Computed values

GW (G0W0@LDA) gives rhombohedral BaTiO3 (pressurized to 10 GPa) a theoretical Eg^dir of 3.837 eV. In experiments on BaTiO3 (tetragonal, P4mm) at ambient pressure, the smallest direct gap is 3.05 eV (single crystal, 298 K, from k^2 extrapolation, optical absorption edge).